First-principles data

compound  symmetry  theory  mean atomic volume [Å^3/atom]
NaLiI3  C2/m  r²SCAN+rVV10  33.3